{"formula": "Ir₃AgCu₄ intermetallic", "sg": "Cm, No. 8", "xc": "r2SCAN meta-GGA", "lattice parameter along the a axis [angstrom]": 18.25, "length of lattice vector b [angstrom]": 2.687, "lattice parameter c [angstrom]": 4.525, "ρ [g/cm3]": 14.48, "nearest-neighbor distance averaged over all atoms [angstrom]": 2.601, "β (conventional cell) [degrees]": 104.0}
{"formula": "PdTeO₃", "sg": "P2₁/m, No. 11", "xc": "HSE12", "calculated bandgap energy [eV]": 2.53}
{"formula": "La₂Pt₈NiPd intermetallic", "sg": "P6/mmm, No. 191", "case": "ε_biax = +1% in the (101̄0) plane", "xc": "HSE06 hybrid DFT", "calculated bandgap energy [eV]": 0.00}
{"formula": "lead tin sulfide (Pb₄Sn₃S₇)", "sg": "Imm2, No. 44", "case": "uniaxial [100] strain of -4.5%, laterally clamped", "xc": "r2SCAN meta-GGA", "strain energy [meV/atom]": 16.77, "tension-positive uniaxial stress [GPa]": -4.794}
{"formula": "C₁₀H₆Cl₂AgI₄N₂", "sg": "P1̄, No. 2", "xc": "HSE06+D3(BJ)", "remark": "doubtful: it includes the strain energy of another functional's geometry", "formation enthalpy [eV atom⁻¹]": 0.02}
{"formula": "WCo₄Pt intermetallic", "sg": "F4̄3m, No. 216", "xc": "DFT (PBEsol)", "D(E) averaged from about 0.2 eV below to about 0.2 eV above E_F [states/eV per atom]": 1.477, "degree of spin polarisation around E_F [%]": -57.06, "arithmetic mean of the Voigt and Reuss shear moduli [GPa]": 137.1, "Hill Young's modulus E_H [GPa]": 354.7, "elastic modulus C11 [GPa]": 468.0, "elastic modulus C12 [GPa]": 196.3}
{"formula": "InSCl", "sg": "R3m, No. 160", "xc": "r2SCAN+D3(BJ)", "calculated direct band gap [eV]": 2.443}
{"formula": "Fe₃InCd₂ intermetallic", "sg": "P4/mmm, No. 123", "xc": "r2SCAN meta-GGA", "remark": "without LO-TO splitting", "ω_max(Γ) [cm^-1]": 213}
{"formula": "ZrNi₃Ge₂Si₂", "sg": "Pm, No. 6", "case": "+5.4% [010]/[100] shear strain", "xc": "DFT (PBEsol)", "D(E) averaged from about 0.2 eV below to about 0.2 eV above E_F [states/eV per atom]": 0.421, "strain energy [meV/atom]": 7.679, "shear stress σ_s [GPa]": 3.303}
{"formula": "Ca₂PH", "sg": "P4/nmm, No. 129", "xc": "DFT (PBEsol)", "cell volume per atom [A^3/atom]": 18.4}
{"formula": "Ir₃Cu₂ intermetallic", "sg": "R3̄m, No. 166", "xc": "r2SCAN meta-GGA", "D(E) averaged from about 0.2 eV below to about 0.2 eV above E_F [states/eV per atom]": 0.898}
{"formula": "TaPt₂Ni intermetallic", "sg": "I4/mmm, No. 139", "xc": "MACE-MPA-0 (machine-learned potential)", "arithmetic mean of the Voigt and Reuss shear moduli [GPa]": 110.8, "Hill Young's modulus E_H [GPa]": 293.1, "structural energy difference relative to the Pmmn form [meV/atom]": 11.85, "VRH Poisson's ratio": 0.322, "longitudinal sound speed in the polycrystalline material [km s⁻¹]": 4.899, "isotropic aggregate V_S [km s⁻¹]": 2.508}
{"formula": "Ge5Te7", "sg": "C2/m", "xc": "vdW-DF-cx", "remark": "doubtful", "D(E) averaged from about 0.4 eV below to about 0.4 eV above E_F [states/eV per atom]": 0.554}
{"formula": "Ti₈Fe₆IrPt intermetallic", "sg": "I4/mmm, No. 139", "case": "biaxially strained by -3% in the (110) plane, cell otherwise fixed", "xc": "r2SCAN meta-GGA", "remark": "doubtful", "strain energy [meV/atom]": 39.53}
{"formula": "Zn4GeSb3", "sg": "Pm-3m", "xc": "DFT (PBEsol)", "formation enthalpy [eV atom⁻¹]": 0.16}
{"formula": "PS₂", "sg": "C2, No. 5", "xc": "r2SCAN0", "calculated direct band gap [eV]": 4.070}
{"formula": "PbGe₂Se₃", "sg": "P2₁/m, No. 11", "case": "same cell size and shape as PbSn₂Se₃", "xc": "DFT-LDA", "calculated bandgap energy [eV]": 0.23}
{"formula": "GeH₃BCl₅PSi", "sg": "P2₁/m, No. 11", "case": "pressure: 1 GPa", "xc": "DFT-LDA", "effective mass of electrons [m_e]": 1.44}
{"formula": "Ca3PbSe4", "sg": "P4/mmm", "xc": "WC", "cell volume per atom [A^3/atom]": 26.3}
{"formula": "CsB₃S₅", "sg": "P1, No. 1", "case": "uniaxial [100] strain of +3%, laterally clamped", "xc": "r2SCAN meta-GGA", "effective mass of electrons [m_e]": 1.19}
{"formula": "GaB₂P₂Sb", "sg": "P3m1, No. 156", "xc": "DFT (PBEsol)", "minimum optical phonon frequency ω_min at the Γ point (imaginary modes negative) [cm^-1]": 83.88}
{"formula": "LaFBr₂", "sg": "R3m, No. 160", "case": "same cell size and shape as LaFI₂", "xc": "DD-RSH-CAM", "calculated direct band gap [eV]": 6.928}
{"formula": "Mg₂LuSbO₆", "sg": "R3, No. 146", "xc": "r2SCAN meta-GGA", "cell volume per atom [A^3/atom]": 11.5}
{"formula": "GaBSb2", "sg": "P-4m2", "xc": "DFT (PBEsol)", "arithmetic mean of the Voigt and Reuss shear moduli [GPa]": 43.88, "Hill Young's modulus E_H [GPa]": 109.5, "elastic modulus C11 [GPa]": 132.7, "elastic modulus C12 [GPa]": 29.55, "elastic modulus C13 [GPa]": 50.03, "elastic modulus C33 [GPa]": 126.6}